Simulation summary

Ba2SrSc2O6 [#139]
functional: DFT-HSE06
electronic permittivity: 3.72
refractive index: 1.93
birefringence: 0.014
reflectance below the gap: 0.101
electronic polarisability: 19.9 Å³ per formula unit

La2MnGaO6 [P21/c]
functional: r2SCAN+U and HSE06
electronic permittivity: 4.73
ionic permittivity: 20.7
refractive index: 2.17
birefringence: 0.132
reflectance below the gap: 0.137
electronic polarisability: 16.0 Å³ per formula unit